Calculated properties

NaLi5F6 in C2/m was studied in r2SCAN meta-GGA, where its m*_DOS (electrons) equals 0.80 mₑ, its conduction band effective density of states Nc at 300 K equals 1.8e+19 per cm³, its energy of the next conduction band above the lowest one equals 2.33 eV, its valence-band hole effective mass equals 4.6 mₑ, its hole density-of-states effective mass equals 14 mₑ and its effective density of states at the valence band edge at 300 K equals 1.4e+21 per cm³.
NiMnTe3 in R-3, no. 148 was studied in r2SCAN meta-GGA, where its nearest-neighbour bond length d(Ni–Te) equals 2.62 Å and its nearest-neighbour bond length d(Mn–Te) equals 2.74 Å.